compound; symmetry; theory; result
Hf6TiMoC6N2; Imm2; PET-OMat-S (machine-learned potential); "modulus of rigidity (Hill average) 170.4 GPa; E_VRH 415.2 GPa; maximum zone-centre vibrational frequency of the computational cell 695.0 cm-1; isotropic Poisson ratio (VRH) 0.218; longitudinal sound velocity vl (polycrystalline) 6.384 km/s; polycrystalline transverse sound velocity 3.832 km/s"
cubic ordered TiRhAs0.75P0.25; No. 215; HSE06; "modulus of rigidity (Hill average) 66.80 GPa; E_VRH 178.8 GPa; TiRhAs–TiRhP mixing energy (F-43m endmembers as reference) 3.757 meV/atom; isotropic Poisson ratio (VRH) 0.338; longitudinal sound velocity vl (polycrystalline) 6.102 km/s; polycrystalline transverse sound velocity 3.016 km/s"
tetragonal HfZr6N7; No. 139; PET-OMAD-S (machine-learned potential); "modulus of rigidity (Hill average) 136.8 GPa; E_VRH 346.1 GPa; C11 418.7 GPa; C12 218.9 GPa; C13 98.63 GPa; C33 541.3 GPa"
Ba2TiSnO6; Fm-3m; vdW-DF3-opt1; "modulus of rigidity (Hill average) 104.6 GPa; E_VRH 258.9 GPa; BaTiO3–BaSnO3 mixing energy (P4mm endmembers as reference) -9.275 meV/atom; isotropic Poisson ratio (VRH) 0.237; longitudinal sound velocity vl (polycrystalline) 6.753 km/s; polycrystalline transverse sound velocity 3.962 km/s"
monoclinic La3Rh4Ga2; No. 12; PET-OMat-S (machine-learned potential); "modulus of rigidity (Hill average) 17.71 GPa; E_VRH 49.79 GPa; isotropic Poisson ratio (VRH) 0.406; longitudinal sound velocity vl (polycrystalline) 3.670 km/s; polycrystalline transverse sound velocity 1.460 km/s; Debye temperature derived from elastic moduli 177.1 K"
Cs2IBr3F2; I4mm; PET-MAD-S 1.6 (machine-learned potential); "modulus of rigidity (Hill average) 3.86 GPa; E_VRH 10.67 GPa; maximum zone-centre vibrational frequency of the computational cell 302.8 cm-1; CsI2F–CsBr2F mixing energy (P4/mmm endmembers as reference) -24.20 meV/atom; isotropic Poisson ratio (VRH) 0.384"
tetragonal Mn2CoAl; No. 99; SevenNet-l3i5 (machine-learned potential); "modulus of rigidity (Hill average) 81.02 GPa; E_VRH 212.2 GPa; C11 246.4 GPa; C12 188.4 GPa; C13 152.4 GPa; C33 213.8 GPa"
rhombohedral ordered Mg1.5Zn1.5La; No. 160; PET-OMAD-S (machine-learned potential); "modulus of rigidity (Hill average) 16.38 GPa; E_VRH 43.96 GPa; C11 68.63 GPa; C12 40.10 GPa; C13 29.90 GPa; C33 79.07 GPa"